* H-covered Si(001)-(2×1) with rebonded SB step edges, apart from the reacting sites, reaction GeH3SiH3(g) → GeH2SiH3* + H* (dissociative adsorption) at two neighbouring rebonded atoms at a step's foot (bare Si and bare Si), surface supercell of 4.73 nm²: r²SCAN+rVV10 ZPE shift of the forward reaction barrier, from the adsorbed state -0.01 eV, zero-point energy correction to the transition-state energy relative to the separated reactants -0.02 eV, zero-point vibrational energy (ZPVE) correction to the adsorption energy of the reactant before it reacts -0.01 eV, zero-point energy correction to the reaction energy from the separated reactants to the product 0.05 eV